DFT results

1. MgEuPb (space group Pnma): PBE+U volume per atom 30 Å^3/atom